Simulation summary

We ran r²SCAN on Ar in an interstitial position (Ar<sub>i</sub>) in titanium monosilicide (Pnma, orthorhombic) (under 1 bar of Ar, if no compound forms) (remark: not checked against measurements; the small cell strains the interstitial, raising its energy) and found that its log₁₀ c<sub>eq</sub> (dissolved Ar atoms per host atom, T = 100 °C) is -147.4, its log₁₀ c<sub>eq</sub> (dissolved Ar atoms per host atom, T = 400 °C) is -85.0 and its log₁₀ c<sub>eq</sub> (dissolved Ar atoms per host atom, T = 800 °C) is -56.0.